According to r2SCAN-D4//ωB97X-D3(BJ), the gas-phase electron-impact dissociative ionization ReI3 + e⁻ → I⁺ + ReI2 + 2e⁻ (remark: not checked against measurements; includes a large, rough spin-orbit shift) has a thermochemical threshold Eth(0 K) of 12.70 eV.
According to r2SCAN, K interstitial in a-Ti37Al27C36 (relaxed from the largest voids, site-averaged) (remark: this method missed its lab check; a learned potential made the glass; the glass settled further at some sites; other atoms move most in some hops; some hops end in hardly any well; single hops understate the barrier to diffusion) has a minimum migration energy for one hop of 1.50 eV and an E_sol(TS) of the lowest-barrier hop, ref. bulk K of 4.40 eV.
At the PBEsol + transition-state theory with r2SCAN vibrations level, a vacant Al site on the Al-terminated (112) facet of Al4Ca in the I4/mmm structure (unreconstructed surface, lowest-energy termination) (remark: the same calculation in r2SCAN missed its lab check on pure metals' adatoms; a lower path may exist) shows a base-10 logarithm of the defect diffusion coefficient (cm²/s) across [-110] at 300 °C of -8.8, a log10 of the surface diffusion coefficient for mass transport times layer thickness, δD_s in cm³/s, at 100 °C across [-110] for the stoichiometric crystal of -31.1, a log10 of the surface diffusion coefficient for mass transport times layer thickness, δD_s in cm³/s, at 300 °C across [-110] for the stoichiometric crystal of -22.7 and a log10 of the surface diffusion coefficient for mass transport times layer thickness, δD_s in cm³/s, at 400 °C across [-110] for the stoichiometric crystal of -20.4.
According to HSE06, Zn on In's site in InGaZnO4 (P2/m) (Ga and Zn ordered in rows, charge +1, spin 1, on the In site with 6 O at a mean 2.19 Å, about Cs symmetry, nucleus: In with 6 O at 2.15 to 2.24 Å, 2.24 Å from the atom with the most spin, mean of 2 alike) has an e²Qq/h of ¹¹⁵In of 151 MHz, a η of 0.19, a ∫(ρ↑ − ρ↓) dV over the atom's Voronoi cell of -0.004 electrons, a s-orbital spin population in the atom's PAW sphere of -0.002 electrons and a p-projected spin magnetization within the atom's PAW sphere of -0.003 electrons.